| Compound | Space group | System | Method | Remark | Result | lab value |
|---|---|---|---|---|---|---|
| monoclinic AuTlI4 | C2/m | at 0.5 GPa | HSEsol | - | photon energy at which the absorption coefficient reaches 10 μm⁻¹ 1.582 eV; reflectance R at λ = 589 nm 34.93 %; optical constant n at 589 nm 2.566; extinction coefficient κ (λ = 589 nm) 1.748; optical constant n at 193 nm 1.535; extinction coefficient κ (λ = 193 nm) 1.638 | - |
| antifluorite Mg2Ge | Fm-3m | +1% uniaxial strain along [001] | r2SCAN | - | photon energy at which the absorption coefficient reaches 10 μm⁻¹ 2.203 eV; reflectance R at λ = 589 nm 45.24 %; optical constant n at 589 nm 5.099; extinction coefficient κ (λ = 589 nm) 0.214; optical constant n at 193 nm 0.580; extinction coefficient κ (λ = 193 nm) 2.221 | unstrained Mg2Ge (Fm-3m): refractive index 3.73 |
| trigonal CaSn2S3 | P-3m1 | - | r2SCANh+SOC | - | photon energy at which the absorption coefficient reaches 10 μm⁻¹ 2.296 eV; reflectance R at λ = 589 nm 35.88 %; optical constant n at 589 nm 3.974; extinction coefficient κ (λ = 589 nm) 0.227; optical constant n at 193 nm 1.322; extinction coefficient κ (λ = 193 nm) 2.104 | - |
| ε-MoO3 | - | - | r2SCAN+rVV10 | - | photon energy at which the absorption coefficient reaches 10 μm⁻¹ 3.391 eV; reflectance R at λ = 589 nm 20.49 %; optical constant n at 589 nm 2.654; extinction coefficient κ (λ = 589 nm) 0.000; optical constant n at 193 nm 1.594; extinction coefficient κ (λ = 193 nm) 1.304 | MoO3 (Pnma): refractive index 2.3 |
| anatase TiO2 | I41/amd | -0.5% uniaxial strain along [100] | r2SCAN | - | photon energy at which the absorption coefficient reaches 10 μm⁻¹ 3.399 eV; optical constant n at 589 nm 2.635; extinction coefficient κ (λ = 589 nm) 0.000; optical constant n at 193 nm 1.890; extinction coefficient κ (λ = 193 nm) 1.032 | unstrained TiO2 (anatase, I41/amd): refractive index 2.554 (at 589 nm) |
| Na3Ag3As2 | R-3m | on the lattice of Na3Ag3Sb2 | evGW@r2SCAN | - | photon energy at which the absorption coefficient reaches 10 μm⁻¹ 1.697 eV; reflectance R at λ = 589 nm 41.26 %; optical constant n at 589 nm 3.999; extinction coefficient κ (λ = 589 nm) 1.497; optical constant n at 193 nm 1.001; extinction coefficient κ (λ = 193 nm) 1.544 | - |
| orthorhombic Au2SiSe3 | Cmc21 | - | revPBE0 | - | photon energy at which the absorption coefficient reaches 10 μm⁻¹ 3.777 eV; reflectance R at λ = 589 nm 19.44 %; optical constant n at 589 nm 2.577; extinction coefficient κ (λ = 589 nm) 0.000; optical constant n at 193 nm 2.243; extinction coefficient κ (λ = 193 nm) 2.003 | - |
| hexagonal MoSe2 | P-6m2 | - | LDA | - | photon energy at which the absorption coefficient reaches 10 μm⁻¹ 1.773 eV; reflectance R at λ = 589 nm 44.81 %; optical constant n at 589 nm 4.864; extinction coefficient κ (λ = 589 nm) 0.932; optical constant n at 193 nm 1.137; extinction coefficient κ (λ = 193 nm) 2.183 | MoSe2 (P63/mmc): refractive index 4.22 |
| chalcopyrite MgSiAs2 | - | - | WC | - | photon energy at which the absorption coefficient reaches 10 μm⁻¹ 2.162 eV; reflectance R at λ = 589 nm 40.34 %; optical constant n at 589 nm 4.458; extinction coefficient κ (λ = 589 nm) 0.317; optical constant n at 193 nm 1.295; extinction coefficient κ (λ = 193 nm) 2.546 | - |
| monoclinic Cs2CdSbH | P21/m | on the lattice of Cs2CdAsH | r2SCAN | - | photon energy at which the absorption coefficient reaches 10 μm⁻¹ 1.920 eV; reflectance R at λ = 589 nm 26.86 %; optical constant n at 589 nm 2.982; extinction coefficient κ (λ = 589 nm) 0.674; optical constant n at 193 nm 1.216; extinction coefficient κ (λ = 193 nm) 1.447 | - |
| monoclinic Sr2Si3O8 | C2/m | - | ωB97X | - | photon energy at which the absorption coefficient reaches 10 μm⁻¹ 11.73 eV; reflectance R at λ = 589 nm 4.895 %; optical constant n at 589 nm 1.568; extinction coefficient κ (λ = 589 nm) 0.000; optical constant n at 193 nm 1.623; extinction coefficient κ (λ = 193 nm) 0.000 | - |
| 4H-SnS2 | - | at 2 GPa | DD-RSH-CAM | - | photon energy at which the absorption coefficient reaches 10 μm⁻¹ 3.182 eV; reflectance R at λ = 589 nm 23.23 %; optical constant n at 589 nm 2.861; extinction coefficient κ (λ = 589 nm) 0.000; optical constant n at 193 nm 3.070; extinction coefficient κ (λ = 193 nm) 1.859 | SnS2 (CdI2 type, P-3m1) at ambient pressure: refractive index 2.72 (single crystal, at 2100 nm, in the basal plane, 300 K, reflectivity) |
| cubic Fr2TeCl6 | Fm-3m | +1.6% biaxial strain in the (110) plane | HSE06 | - | photon energy at which the absorption coefficient reaches 10 μm⁻¹ 3.813 eV; reflectance R at λ = 589 nm 9.874 %; optical constant n at 589 nm 1.916; extinction coefficient κ (λ = 589 nm) 0.000; optical constant n at 193 nm 2.090; extinction coefficient κ (λ = 193 nm) 1.427 | - |
| 2H delafossite YCuO2 | - | - | evGW0@r2SCAN | - | photon energy at which the absorption coefficient reaches 10 μm⁻¹ 4.431 eV; reflectance R at λ = 589 nm 12.07 %; optical constant n at 589 nm 2.065; extinction coefficient κ (λ = 589 nm) 0.000; optical constant n at 193 nm 1.826; extinction coefficient κ (λ = 193 nm) 0.758 | - |
| ZnSb2O6 | C2 | on the lattice of ZnV2O6 | r2SCAN | doubtful: the cells may differ in a second way, such as a distortion that only some of them made, so their differences needn't come from the stated change | photon energy at which the absorption coefficient reaches 10 μm⁻¹ 2.473 eV; reflectance R at λ = 589 nm 17.53 %; optical constant n at 589 nm 2.404; extinction coefficient κ (λ = 589 nm) 0.272; optical constant n at 193 nm 1.963; extinction coefficient κ (λ = 193 nm) 0.602 | - |
| Al5InSb2As4 | P3m1 | - | DD-RSH-CAM | - | photon energy at which the absorption coefficient reaches 10 μm⁻¹ 2.679 eV; reflectance R at λ = 589 nm 31.16 %; optical constant n at 589 nm 3.523; extinction coefficient κ (λ = 589 nm) 0.113; optical constant n at 193 nm 1.238; extinction coefficient κ (λ = 193 nm) 2.649 | - |